Calculated properties

Ba<sub>3</sub>P<sub>2</sub>O<sub>2</sub>Se<sub>6</sub> (space group P-3m1, trigonal), biaxially strained by +0.75% in the (0001) plane; PBEsol; strain energy per atom 0.480 meV per atom; average of the two in-plane principal stresses (tension taken as positive) 0.376 GPa
BN (space group Fmm2); HSE06+BSE; binding energy E<sub>b</sub> of the lowest-energy direct exciton 0.736 eV; lowest dipole-allowed exciton energy 5.067 eV; refractive index at 589 nm including excitonic effects 2.186; vs observed: BN (hBN, P63/mmc): exciton binding energy = 149 meV (single crystal, optical absorption and cathodoluminescence); BN (phase not stated): refractive index = 2.117 (at 589 nm, cation coordination 4, mean if anisotropic)
In<sub>2</sub>Al<sub>2</sub>As<sub>3</sub>Sb (space group R3m, rhombohedral), +3% [1-100] uniaxial strain; SG4; strain energy per atom 4.723 meV per atom; uniaxial stress σ (positive in tension) 2.071 GPa
β-beryllium oxide, under uniaxial strain of +2% in the [110] direction, other dimensions fixed; HSE06; average nearest-neighbor distance 1.620 Å; smallest first-neighbour distance of beryllium 1.615 Å; longest center-to-vertex distance in the Be coordination polyhedron 1.678 Å
Li<sub>4</sub>Cl<sub>3</sub>Br (space group Pm-3m, cubic), biaxially strained by +2.4% in the (001) plane; HSE06; calculated E<sub>gap</sub> 7.09 eV
LiScNiSi (space group F-43m, cubic); PBEsol; lattice parameter a 5.910 Å; density 4.462 g cm⁻³; average nearest-neighbor distance 2.559 Å
Sc<sub>2</sub>SeS (space group P6<sub>3</sub>/mmc, hexagonal); PET-OMat-S (machine-learned potential); incompressibility 91 GPa
C2GeSi7 (space group R3m); r2SCAN+SOC (remark: doubtful: it includes the strain energy of another functional's geometry); heat of formation 0.30 eV/atom